First-principles data

When TiZrPtSe6 (space group P312) is calculated with HSE06, the calculated band gap is 0.9 eV.